{"formula": "NiSnF₆", "sg": "R3̄, No. 148", "xc": "r2SCAN+rVV10", "maximum spin magnetic moment on a single atom [Bohr magnetons]": 1.770}
{"formula": "Ca₂Pd₃Si", "sg": "R3̄m, No. 166", "case": "neutral vacancy on the Pd sublattice (V_Pd), 24-atom cell", "xc": "HSE06", "mean density of states in a window of roughly ±0.4 eV centred on EF [states/eV per atom]": 0.244}
{"formula": "CaLaPt4Sn2", "sg": "P-6m2", "xc": "r²SCAN", "mean density of states in a window of roughly ±0.4 eV centred on EF [states/eV per atom]": 0.473}
{"formula": "MnZn₆Ga₆", "sg": "C2/m, No. 12", "xc": "r²SCAN", "ΔHf [eV per atom]": 0.03}
{"formula": "HfGeO4", "sg": "I41/a", "case": "Ir substituting for Ge, 12.5% Ir", "xc": "PBEsol", "net μ_spin per cell [Bohr magnetons]": 1, "maximum spin magnetic moment on a single atom [Bohr magnetons]": 0.479}
{"formula": "LaPdAuSn₂", "sg": "P4/nmm, No. 129", "xc": "PBEsol", "ΔHf [eV per atom]": -0.79}
{"formula": "TaWMoSi₆", "sg": "I4mm, No. 107", "case": "neutral vacancy on the Si sublattice (V_Si) (next to 1 Mo, 5 Si and 4 W), 36-atom cell", "xc": "PBEsol", "mean density of states in a window of roughly ±0.4 eV centred on EF [states/eV per atom]": 0.315}
{"formula": "Y₄GaTeSe₂", "sg": "P2/m, No. 10", "case": "Ga-site Sn (Sn_Ga), 1 in 4", "xc": "LDA", "mean density of states in a window of roughly ±0.4 eV centred on EF [states/eV per atom]": 0.383}
{"formula": "Hf₆VBi₂", "sg": "P31m, No. 157", "case": "Bi-site Cd (Cd_Bi), 1 in 6", "xc": "HSE06", "substitution energy [eV]": 0.92}
{"formula": "LaCuAuGe₂", "sg": "I4̄m2, No. 119", "case": "(100) facet, 4.3 Å film", "xc": "r²SCAN", "γ_surf [J/m2]": 1.17}
{"formula": "Cr3Co5", "sg": "Cmmm", "xc": "optB88-vdW", "net spin moment [Bohr magnetons per atom]": 0.00}
{"formula": "Hf₆IrSb₂", "sg": "P31m, No. 157", "case": "Sb-site Bi (Bi_Sb), 1 in 6", "xc": "r2SCAN+SOC", "remark": "doubtful: it includes the strain energy of another functional's geometry", "substitution energy [eV]": 1.17}
{"formula": "Ni2InSn2", "sg": "Pmmn", "case": "(100) surface, 4.4 Å film", "xc": "PBEsol", "γ_surf [J/m2]": 0.89}
{"formula": "zinc titanium nitride (ZnTiN₂)", "sg": "I4̄2d, No. 122", "xc": "r²SCAN", "unit-cell edge length a [Å]": 4.576, "c-axis length [Å]": 9.132}
{"formula": "Ba₈Bi₅Te", "sg": "I4̄, No. 82", "xc": "r²SCAN", "unit-cell edge length a [Å]": 10.66, "c-axis length [Å]": 10.65}
{"formula": "SnSTe", "sg": "I4₁md, No. 109", "case": "neutral Te antisite on the Sn site (Te_Sn), 24-atom cell, from the pure elements", "xc": "SCAN+rVV10", "remark": "doubtful: it includes the strain energy of another functional's geometry", "formation enthalpy [eV]": 0.48}
{"formula": "Ti₆Pb₂O", "sg": "P3̄m1, No. 164", "case": "(101̄0) facet, 10.3 Å film", "xc": "r2SCAN+rVV10", "computed Eg [eV]": 0.00}
{"formula": "Ag5Cu4", "sg": "P31m", "case": "Cd substituting for Ag (next to 8 Ag and 4 Cu), 20% Cd", "xc": "rev-vdW-DF2", "mean density of states in a window of roughly ±0.4 eV centred on EF [states/eV per atom]": 0.282}
{"formula": "Sr₂PdNiAs₄", "sg": "Amm2, No. 38", "xc": "SevenNet-l3i5 (machine-learned potential)", "bulk elastic modulus [GPa]": 70}
{"formula": "pentatitanium trisilicide (Ti₅Si₃)", "sg": "P6₃/mcm, No. 193", "case": "Si-site Co (Co_Si), 1 in 12", "xc": "r²SCAN", "unit-cell edge length a [Å]": 7.428, "c-axis length [Å]": 5.116, "mean distance between the dopant and its 11 nearest neighbours [Å]": 2.668, "per-atom volume change ΔV/V0 [%]": -0.473}
{"formula": "Mg₃La₂Co₂", "sg": "C2/m, No. 12", "case": "(100) facet, 14.9 Å film", "xc": "r²SCAN", "average nearest-neighbor distance ⟨dNN⟩ [Å]": 2.673, "distance between the top and bottom atomic planes of the slab [Å]": 13.40, "smallest interatomic separation [Å]": 2.228}
{"formula": "wurtzite boron phosphide", "sg": "P6₃mc, No. 186", "case": "(101̄0) facet, 16.5 Å film", "xc": "PET-MAD-S 1.6 (machine-learned potential)", "γ_surf [J/m2]": 1.70}
{"formula": "Sc₂Au₄ZnGa", "sg": "R3̄m, No. 166", "case": "(112̄0) facet, 6.9 Å film", "xc": "r²SCAN", "γ_surf [J/m2]": 1.07}
{"formula": "PdNi₂Sn₄", "sg": "C2/m, No. 12", "case": "(001) facet, 5.1 Å film", "xc": "HSE06", "computed Eg [eV]": 0.00}
{"formula": "PdTe2", "sg": "P-3m1", "case": "Cl substituting for Te, 1 in 36", "xc": "optB88-vdW", "remark": "doubtful: it includes the strain energy of another functional's geometry", "substitution energy [eV]": -0.60}
{"formula": "AcAuAsH", "sg": "P3m1, No. 156", "case": "neutral Au self-interstitial (Auᵢ), 32-atom cell, from the pure elements", "xc": "optPBE-vdW", "remark": "doubtful: it includes the strain energy of another functional's geometry", "formation enthalpy [eV]": 2.33}
{"formula": "PtCuAl", "case": "thin film exposing the (110) face, about 8 Å thick", "xc": "LDA", "work function Φ [eV]": 4.87}
{"formula": "NbAg2", "sg": "P6/mmm", "xc": "vdW-DF-C09", "mean density of states in a window of roughly ±0.4 eV centred on EF [states/eV per atom]": 0.430}
{"formula": "Ca₆IrAg₅", "sg": "C2/m, No. 12", "case": "Ag-site Pt (Pt_Ag) (next to 8 Ca), 1 in 15", "xc": "PBEsol", "mean density of states in a window of roughly ±0.4 eV centred on EF [states/eV per atom]": 0.534}
{"formula": "Sc₂BiSbO₈", "sg": "Cmmm, No. 65", "case": "(010) facet, 6.9 Å film", "xc": "HSE06", "computed Eg^dir [eV]": 2.727}
{"formula": "α-cesium perrhenate", "case": "(001) facet, 11.0 Å film", "xc": "PBEsol", "γ_surf [J/m2]": 0.12}
{"formula": "ordered Ge₁.₅Si₂.₅C₃", "sg": "Cm, No. 8", "case": "neutral vacancy on the Ge sublattice (V_Ge) (next to 3 C), 42-atom cell", "xc": "GFN1-xTB (tight binding)", "mean density of states in a window of roughly ±0.4 eV centred on EF [states/eV per atom]": 0.232}